Simulation summary

Calculations on Al(N(CH3)2)(CH3)2 adsorbed on Mo(111) with rev-vdW-DF2 (remark: this method missed its lab check on binding energies) yield a Gibbs free energy change on adsorption (harmonic) at 200 °C and 10 Pa of -2.06 eV, a Gibbs free energy change on adsorption (harmonic) at 300 °C and 10 Pa of -1.75 eV and a Gibbs free energy change on adsorption (harmonic) at 400 °C and 10 Pa of -1.44 eV. With optB88-vdW//rev-vdW-DF2, we obtain for MoOI2 adsorbed on Si-terminated hexagonal MoSi2(10-11) (remark: the same calculation in rev-vdW-DF2 missed its lab check on binding energies) a Gibbs free energy change on adsorption (harmonic) at 200 °C and 10 Pa of -3.14 eV, a Gibbs free energy change on adsorption (harmonic) at 300 °C and 10 Pa of -2.82 eV and a Gibbs free energy change on adsorption (harmonic) at 400 °C and 10 Pa of -2.52 eV. With rev-vdW-DF2, we obtain for NHNH adsorbed on Ru(10-11) (remark: this method missed its lab check on binding energies) a Gibbs free energy change on adsorption (harmonic) at 200 °C and 10 Pa of -2.06 eV, a Gibbs free energy change on adsorption (harmonic) at 300 °C and 10 Pa of -1.79 eV and a Gibbs free energy change on adsorption (harmonic) at 400 °C and 10 Pa of -1.52 eV. With rev-vdW-DF2, we obtain for the N2/Rh(111) adsorption system (remark: this method missed its lab check on binding energies) a Gibbs free energy change on adsorption (harmonic) at 200 °C and 10 Pa of 0.46 eV, a Gibbs free energy change on adsorption (harmonic) at 300 °C and 10 Pa of 0.68 eV and a Gibbs free energy change on adsorption (harmonic) at 400 °C and 10 Pa of 0.90 eV.